a molecule of O2 occupying an interstice in an amorphous oxide of In and Ga in the atomic ratio 1:5 was studied in DFT-HSE06 (remark: a learned potential made the glass; not checked against measurements, and a related check on crystals missed), where its standard deviation of the effective correlation energy (U) for sites next to voids equals 0.37 eV.